Simulation summary

Compound	Case	Functional	Remark	avg. effective CN of Sm	Mean samarium bond length ⟨d⟩ [Å]	Average Bader charge of Sm [e]	Minimum Sm–Sm separation [Å]	Distance from the O vacancy to the nearest Sm atom [Å]	avg. bond-vector change (far from dopants) [Å]
free-standing (100) slab of polar orthorhombic (Pca21) HfO2 with 6 cation layers	polar axis c, 1×2 cell, bare, doped with 2 Sm for Hf and 1 O vacancy per 51 Å² cell, dopants in the second cation layer	r2SCAN+rVV10	not checked against measurements	5.9	2.302	2.10	3.58	1.98	0.02